First-principles data

Within r2SCAN+U, TaFeMn2O6 in R3 is found to have a computed band gap of 2.0 eV.

Within r2SCAN+rVV10, BiLiTe2 in I41/amd is found to have a total magnetic moment per atom of 0.0 μB per atom.